Computed values

At the DFT-LDA level, Bi3AlO6 in R3 (remark: doubtful) shows a hole eff. mass (directional harmonic avg.) of 1.786 mₑ.